Computed values

At the r2SCAN+U level, MgMnO2 (R-3m, #166) (calculated at 600 K) shows a lattice thermal conductivity within one 100 nm grain (a) of 5.8 W/(m K), a lattice thermal conductivity within one 100 nm grain (b) of 5.8 W/(m K) and a lattice thermal conductivity within one 100 nm grain (c) of 4.1 W/(m K).